Calculated properties

1. aluminum nitride, Pt_Al, charge state 0, 3 unpaired spins, defect concentration 1e20 cm⁻³: HSE06 (partly with r2SCAN force constants) + T-matrix and Boltzmann transport (remark: the same calculation in r2SCAN missed its lab check; leaves out scattering by the defect's spin or reorientation) lattice thermal conductivity perpendicular to the c axis at 300 K 119 W/m·K, κ_ph(300 K) along c 128 W/m·K
2. a-SiO2 (4.1 OH/nm²), reaction Mo(CO)6 → Mo(CO)5* + CO at a full inhibitor layer of butylphosphonic acid (bound by BuPO3H2 + OH* → PC4H10O3* + H2O; 3.4 per nm²), lateral cell area 1.45 nm², under 10 Pa of gas: transition-state theory on r2SCAN+rVV10 (remark: not checked against measurements; from a constrained structure, not a true saddle; one patch of a glass that a learned potential made; the slab has a lower form; with estimated vibrations) log10 of the net rate per site in s⁻¹ at 150 °C, for this reaction in the absence of competing ones -21.1, log10 of the net rate per site in s⁻¹ at 250 °C, for this reaction in the absence of competing ones -17.2, log10 of the net rate per site in s⁻¹ at 350 °C, for this reaction in the absence of competing ones -14.5
3. β-Si3N4(0001), surface coverage 6.0 NH2 nm⁻² and 6.0 NH nm⁻², reaction N-SiCl3* + H → N-SiCl2* + HCl (ligand's removal by a hydrogen atom; following N-H* + SiCl4 → N-SiCl3* + HCl; the grafted Si is bonded to one NH of the surface), 1.50 nm² simulation cell: ωB97M-V//r2SCAN+rVV10 (remark: not checked against measurements) adsorption energy prior to reaction, negative for binding 0.04 eV, energy of reaction between isolated reactants and isolated products 0.38 eV, pre-desorption reaction energy, from separated reactants to adsorbed products 0.23 eV, energy needed to release the adsorbed product into the gas phase 0.14 eV
4. tantalum nitride (Fm-3m), C randomly substituted for N, 5.8 defects per 100 lattice sites, i.e. 12% of the N sublattice: PBEsol (remark: the perfect host distorts too) crystallographic density D_x 15.3 g/cm3, volume change relative to the perfect crystal with the same number of lattice sites (uncertainty at least 0.5 percentage points) 0.7 %
5. O in place of one W atom 4.6 Å below the W(100) surface, O relaxes off the site: rev-vdW-DF2 O height above the topmost atoms of the clean surface -3.25 Å, off-centre displacement of the oxygen atom 1.40 Å, O–W NN distance 2.09 Å, QTAIM charge of O -1.19 e, largest shift in a host atom's position 0.32 Å
6. clean (111) facet of Cu2O, ordered monolayer of the phosphonic acid C7H9O3P (R-PO(OH)2 → RPO3H* + H*, R = benzyl, H* on a surface anion), coverage 3.23 molecules nm⁻², 1 per surface cell: BEEF-vdW on rev-vdW-DF2 geometries (remark: this kind of calculation missed its lab check; such changes were mostly too negative; a non-stoichiometric surface may be more stable; includes a rearrangement of the surface) coating-induced vacuum level shift without band bending -0.89 eV
7. gaseous RuO(dmbd)(CO)2, dmbd: 2,3-dimethylbutadiene: PBE0-D3(BJ)//ωB97X-D3(BJ) ΔE(singlet → triplet) 12.8 kJ mol⁻¹
8. c-boron nitride, O_N, q = +1, n_def = 1 × 10²⁰ cm⁻³, no scattering by free carriers: HSE06 (partly with r2SCAN force constants) + T-matrix and Boltzmann transport (remark: the same calculation in r2SCAN missed its lab check on dopants that give free carriers) lattice thermal conductivity κ_L at 300 K in the mass-only approximation for defect scattering 896 W/m·K
9. zircon-type hafnium silicate, P_Si, spin magnetic moments of 0 and 1 μB in charge states -1 and -2, respectively: HSE06 (remark: it has rearranged away from the named sites; one charge is never the lowest (negative U)) configuration-coordinate difference ΔQ between the q = -1 and q = -2 equilibrium geometries 3.88 amu^½ Å, largest shift in atomic position between the relaxed -1 and -2 charge states 0.45 Å
10. H2O2 adsorbed on hydroxylated m-ZrO2(-111), 4.5 bridging OH nm⁻², associative (non-dissociative) adsorption at 0.75 nm⁻²: r2SCAN+rVV10 (remark: at best metastable, as a reacted form is lower in r2SCAN+rVV10; a bond of the surface opens) deformation energy of the surface 0.45 eV, molecular deformation energy on adsorption 0.19 eV, adsorbate-slab interaction energy, excluding deformation energies -2.06 eV, non-local van der Waals contribution to the adsorption energy -0.15 eV, change in zero-point energy upon adsorption 0.06 eV, harmonic wavenumber of the highest-frequency adsorbate mode 3346 1/cm
11. gaseous CdMe⁻, singlet, anion of: methylcadmium: ωB97X-D3(BJ) zero-point energy E_ZP 0.876 eV, lowest harmonic frequency 321 1/cm, harmonic wavenumber of the highest-frequency mode 3052 1/cm
12. Sc-doped wurtzite GaN with Sc on 50% of cation sites, (0001) thin film under +2% biaxial strain, one quasirandom Ga24Sc24N48 supercell: r2SCAN+rVV10 cell volume normalized per cation site 25.30 Å3, c/a ratio 1.422, mean u parameter 0.4186, mean of the two in-plane normal stresses (positive in tension) 3.3 GPa
13. polar orthorhombic (Pca21) ZrO2 with Sc on 9.38% of the cation sites and V on 9.38% of the cation sites, σ = 0, single SQS configuration, Zr26Sc3V3O64: PBEsol (remark: not checked against measurements) one third of the trace of the optical dielectric tensor 5.78
14. layered hexagonal (held flat) AlN with Cr on 16.7% of the cation sites, stress-free, one quasi-random Al40Cr8N48 cell: HSE06 on r2SCAN+rVV10 geometries (remark: not checked against measurements; an electronic state is unsure) VBM position with the wurtzite VBM as zero, anion-aligned -0.42 eV, CBM offset from the wurtzite phase with alignment at the anions 0.20 eV
15. gas-phase reaction of Ni(PF3)3 with H2O giving the oxidative-addition product NiH(OH)(PF3)3: r2SCAN-D4//ωB97X-D3(BJ) (remark: the same calculation in ωB97M-V missed its lab check on transition metals' reaction enthalpies; a species has a lower, rearranged form) ΔH of reaction at 298 K 47.4 kJ mol⁻¹
16. adsorbed Ag cluster of size n = 3 on Ta(110), most stable configuration found, no reaction with the surface: PBEsol (remark: the same calculation in r2SCAN+rVV10 missed its lab check) energy gain per atom on clustering of isolated adatoms (positive if clustering is favourable) 0.03 eV, reaction energy for cluster(N) → cluster(N−1) + isolated adatom, all adsorbed 0.07 eV, formation energy per atom relative to the bulk metal -0.30 eV, average binding energy per atom of the supported cluster, free-atom reference (positive = bound) 3.39 eV